{"compound": "amorphous Si3N4 with 4.3 NH2 and 4.3 NH per nm²", "system": "methoxo(methyl)bis(methylcyclopentadienyl)hafnium adsorbed on a full inhibitor layer of acetylacetone (enol) (bound by Hacac + NH2* → C5H7O2* + NH3; 3.4 per nm²), 1.16 nm² cell", "method": "transition-state theory on HSE06-D3(BJ)//r2SCAN+rVV10", "remark": "not checked against measurements; one patch of a glass that a learned potential made; the slab has a lower form; with estimated vibrations", "Arrhenius parameter Ea of molecular desorption at 250 °C [eV]": 0.72, "lg(k_des/s⁻¹), molecular desorption, T = 150 °C": 10.2, "lg(k_des/s⁻¹), molecular desorption, T = 250 °C": 11.9, "lg(k_des/s⁻¹), molecular desorption, T = 350 °C": 12.9}
{"compound": "clean Cu(111)", "system": "trimethoxy(phenyl)silane adsorbed, simulation cell cross-section 1.48 nm²", "method": "transition-state theory on rev-vdW-DF2//r2SCAN+rVV10", "remark": "this method missed its lab check on desorption", "Arrhenius parameter Ea of molecular desorption at 250 °C [eV]": 0.81, "lg(k_des/s⁻¹), molecular desorption, T = 150 °C": 9.7, "lg(k_des/s⁻¹), molecular desorption, T = 250 °C": 11.5, "lg(k_des/s⁻¹), molecular desorption, T = 350 °C": 12.8}
{"compound": "amorphous Al2O3 film surface with an areal OH density of 7.2/nm²", "system": "MoCl5 adsorbed on a full inhibitor layer of benzotriazole (bound by benzotriazole + OH* → C6H4N3* + H2O; 3.6 per nm²), simulation cell cross-section 1.11 nm²", "method": "transition-state theory on r2SCAN+rVV10", "remark": "not checked against measurements; one patch of a glass that a learned potential made; the slab has a lower form; with estimated vibrations", "Arrhenius parameter Ea of molecular desorption at 400 °C [eV]": 0.57, "log10 of the frequency factor for molecular desorption in s⁻¹ at 400 °C": 16.5, "lg(k_des/s⁻¹), molecular desorption, T = 250 °C": 11.0, "lg(k_des/s⁻¹), molecular desorption, T = 400 °C": 12.3, "lg(k_des/s⁻¹), molecular desorption, T = 550 °C": 13.0}
{"compound": "clean W(110)", "system": "tetrakis(tert-butoxo)hafnium adsorbed on a full inhibitor layer of trimethoxy(propyl)silane (bound by Si(nPr)(OMe)3 → SiC5H13O2* + CH2O* + ½ H2; 2.0 per nm²), less one molecule per cell,, simulation cell cross-section 1.48 nm²", "method": "transition-state theory on r2SCAN+rVV10", "remark": "not checked against measurements; the reference layer relaxed to a lower form; with estimated vibrations", "Arrhenius parameter Ea of molecular desorption at 250 °C [eV]": 1.18, "log10 of the frequency factor for molecular desorption in s⁻¹ at 250 °C": 20.8, "lg(k_des/s⁻¹), molecular desorption, T = 150 °C": 6.8, "lg(k_des/s⁻¹), molecular desorption, T = 250 °C": 9.5, "lg(k_des/s⁻¹), molecular desorption, T = 350 °C": 11.3}
{"compound": "clean Ru(0001)", "system": "(cyclopentadienyl)tris(dimethylamido)hafnium adsorbed on a full inhibitor layer of bis(dimethylamino)dimethylsilane (bound by SiMe2(NMe2)2 → SiC6H17N2* + ½ H2; 1.9 per nm²), less one molecule per cell,, simulation cell cross-section 1.57 nm²", "method": "transition-state theory on optB88-vdW//r2SCAN+rVV10", "remark": "not checked against measurements; with estimated vibrations", "Arrhenius parameter Ea of molecular desorption at 250 °C [eV]": 1.66, "lg(k_des/s⁻¹), molecular desorption, T = 150 °C": 4.0, "lg(k_des/s⁻¹), molecular desorption, T = 250 °C": 7.8, "lg(k_des/s⁻¹), molecular desorption, T = 350 °C": 10.4}
{"compound": "amorphous TiO2 film surface with an areal OH density of 4.1/nm²", "system": "tricarbonyl(1,3-cyclohexadiene)ruthenium adsorbed, simulation cell cross-section 1.46 nm²", "method": "transition-state theory on ωB97M-V//r2SCAN+rVV10", "remark": "not checked against measurements; one patch of a glass that a learned potential made", "Arrhenius parameter Ea of molecular desorption at 250 °C [eV]": 0.86, "lg(k_des/s⁻¹), molecular desorption, T = 150 °C": 7.9, "lg(k_des/s⁻¹), molecular desorption, T = 250 °C": 9.8, "lg(k_des/s⁻¹), molecular desorption, T = 350 °C": 11.2, "lg(k_des/s⁻¹), molecular desorption, T = 450 °C": 12.1}
{"compound": "TiN(111) capped by 1 ML O in the next-layer N positions, with one in three O bearing H", "system": "(ethylcyclopentadienyl)(pyrrolyl)ruthenium adsorbed, simulation cell cross-section 0.93 nm²", "method": "transition-state theory on optB88-vdW//r2SCAN+rVV10", "remark": "not checked against measurements", "Arrhenius parameter Ea of molecular desorption at 250 °C [eV]": 1.40, "lg(k_des/s⁻¹), molecular desorption, T = 150 °C": 2.0, "lg(k_des/s⁻¹), molecular desorption, T = 250 °C": 5.2, "lg(k_des/s⁻¹), molecular desorption, T = 350 °C": 7.4, "lg(k_des/s⁻¹), molecular desorption, T = 450 °C": 8.9}
{"compound": "amorphous SiO2 with 4.1 OH per nm²", "system": "MoO2Cl2 adsorbed on a full inhibitor layer of (3-aminopropyl)triethoxysilane (bound by APTES + H* → SiC7H18NO2* + C2H6O; 1.4 per nm²), less one molecule per cell,, 1.45 nm² cell", "method": "transition-state theory on HSE06-D3(BJ)//r2SCAN+rVV10", "remark": "not checked against measurements; one patch of a glass that a learned potential made; the slab has a lower form; with estimated vibrations", "Arrhenius parameter Ea of molecular desorption at 400 °C [eV]": 1.17, "lg(k_des/s⁻¹), molecular desorption, T = 250 °C": 6.7, "lg(k_des/s⁻¹), molecular desorption, T = 400 °C": 9.2, "lg(k_des/s⁻¹), molecular desorption, T = 550 °C": 10.8}
{"compound": "amorphous MoO3 with an OH density of 4.1 nm⁻², as a model of native Mo oxide", "system": "tetrakis(dimethylamido)molybdenum adsorbed, simulation cell cross-section 1.46 nm²", "method": "transition-state theory on HSE06-D3(BJ)//r2SCAN+rVV10", "remark": "not checked against measurements; one patch of a glass that a learned potential made", "Arrhenius parameter Ea of molecular desorption at 250 °C [eV]": 2.86, "lg(k_des/s⁻¹), molecular desorption, T = 150 °C": -14.3, "lg(k_des/s⁻¹), molecular desorption, T = 250 °C": -7.8, "lg(k_des/s⁻¹), molecular desorption, T = 350 °C": -3.4, "lg(k_des/s⁻¹), molecular desorption, T = 450 °C": -0.2}
{"compound": "H-terminated Si(100)-(2×1), one H per surface dimer atom", "system": "HfCl4 adsorbed, simulation cell cross-section 1.18 nm²", "method": "transition-state theory on r2SCAN+rVV10", "remark": "not checked against measurements", "Arrhenius parameter Ea of molecular desorption at 250 °C [eV]": 0.35, "log10 of the frequency factor for molecular desorption in s⁻¹ at 250 °C": 16.2, "lg(k_des/s⁻¹), molecular desorption, T = 150 °C": 12.1, "lg(k_des/s⁻¹), molecular desorption, T = 250 °C": 12.9}
{"compound": "4H-SiC(0001):H (one Si–H bond per topmost Si)", "system": "bis(ethylcyclopentadienyl)ruthenium adsorbed, simulation cell cross-section 0.98 nm²", "method": "transition-state theory on r2SCAN+rVV10", "remark": "not checked against measurements; crowded by its periodic images; on the hexagonally stacked one of this polytype's two terraces", "Arrhenius parameter Ea of molecular desorption at 250 °C [eV]": 0.51, "log10 of the frequency factor for molecular desorption in s⁻¹ at 250 °C": 16.8, "lg(k_des/s⁻¹), molecular desorption, T = 150 °C": 10.7, "lg(k_des/s⁻¹), molecular desorption, T = 250 °C": 11.9, "lg(k_des/s⁻¹), molecular desorption, T = 350 °C": 12.7}
{"compound": "clean Mo(110)", "system": "MoCl5 adsorbed on a full inhibitor layer of benzenethiol (bound by PhSH → C6H5* + S* + ½ H2; 2.0 per nm²), simulation cell cross-section 1.54 nm²", "method": "transition-state theory on r2SCAN+rVV10", "remark": "not checked against measurements; with estimated vibrations", "Arrhenius parameter Ea of molecular desorption at 400 °C [eV]": 2.69, "log10 of the frequency factor for molecular desorption in s⁻¹ at 400 °C": 18.1, "lg(k_des/s⁻¹), molecular desorption, T = 250 °C": -7.9, "lg(k_des/s⁻¹), molecular desorption, T = 400 °C": -2.1, "lg(k_des/s⁻¹), molecular desorption, T = 550 °C": 1.6}
{"compound": "amorphous HfO2 film surface with an areal OH density of 6.7/nm²", "system": "tetrakis(dimethylamido)hafnium adsorbed on a full inhibitor layer of hexamethyldisilazane (bound by SiMe3(NHSiMe3) + H* → SiC3H9* + SiC3H11N; 2.5 per nm²), less one molecule per cell,, simulation cell cross-section 1.19 nm²", "method": "transition-state theory on r2SCAN+rVV10", "remark": "not checked against measurements; one patch of a glass that a learned potential made; with estimated vibrations", "Arrhenius parameter Ea of molecular desorption at 250 °C [eV]": 0.91, "log10 of the frequency factor for molecular desorption in s⁻¹ at 250 °C": 19.1, "lg(k_des/s⁻¹), molecular desorption, T = 150 °C": 8.2, "lg(k_des/s⁻¹), molecular desorption, T = 250 °C": 10.3, "lg(k_des/s⁻¹), molecular desorption, T = 350 °C": 11.7}
{"compound": "NH2/NH3-terminated AlN(0001), with NH2 on 3/4 and NH3 on 1/4 of the topmost Al atoms", "system": "HfI4 adsorbed, simulation cell cross-section 1.00 nm²", "method": "transition-state theory on r2SCAN+rVV10", "remark": "not checked against measurements; the polar slab has an unscreened field", "Arrhenius parameter Ea of molecular desorption at 250 °C [eV]": 1.57, "log10 of the frequency factor for molecular desorption in s⁻¹ at 250 °C": 19.4, "lg(k_des/s⁻¹), molecular desorption, T = 150 °C": 0.8, "lg(k_des/s⁻¹), molecular desorption, T = 250 °C": 4.3, "lg(k_des/s⁻¹), molecular desorption, T = 350 °C": 6.7, "lg(k_des/s⁻¹), molecular desorption, T = 450 °C": 8.5}
{"compound": "a-WO3 with 4.1 OH/nm² (W native oxide model)", "system": "bis(acetylacetonato)dioxomolybdenum adsorbed, simulation cell cross-section 1.46 nm²", "method": "transition-state theory on rev-vdW-DF2//r2SCAN+rVV10", "remark": "not checked against measurements; one patch of a glass that a learned potential made", "Arrhenius parameter Ea of molecular desorption at 250 °C [eV]": 1.23, "lg(k_des/s⁻¹), molecular desorption, T = 150 °C": 5.0, "lg(k_des/s⁻¹), molecular desorption, T = 250 °C": 7.8, "lg(k_des/s⁻¹), molecular desorption, T = 350 °C": 9.7, "lg(k_des/s⁻¹), molecular desorption, T = 450 °C": 11.0}
{"compound": "clean Co(0001)", "system": "MoF6 adsorbed, simulation cell cross-section 0.84 nm²", "method": "transition-state theory on optB88-vdW//r2SCAN+rVV10", "remark": "not checked against measurements", "Arrhenius parameter Ea of molecular desorption at 250 °C [eV]": 1.34, "lg(k_des/s⁻¹), molecular desorption, T = 150 °C": -0.4, "lg(k_des/s⁻¹), molecular desorption, T = 250 °C": 2.7, "lg(k_des/s⁻¹), molecular desorption, T = 350 °C": 4.8, "lg(k_des/s⁻¹), molecular desorption, T = 450 °C": 6.2}